{"compound": "titanium nitride (100) (Fm-3m) on a lithium phosphide (0001) (P6_3/mmc) substrate", "method": "r2SCAN+rVV10", "remark": "this method failed a lab check: work of separation", "work of separation [J/m²]": 0.873}
{"compound": "W(110) on NaTaO3(010) (orthorhombic perovskite structure)", "method": "r2SCAN+rVV10", "spacing [Å]": 2.30}
{"compound": "Pt10In3Sn3", "space_group": "R3m, #160", "method": "r2SCAN meta-GGA", "shear modulus [GPa]": 46, "Young's modulus [GPa]": 125}
{"compound": "zirconium digermanide (001) (Cmcm) on a sodium chloride (100) (Fm-3m) substrate, coincidence cell 2", "method": "r2SCAN+rVV10", "remark": "this method failed a lab check: work of separation", "work of separation [J/m²]": 0.511}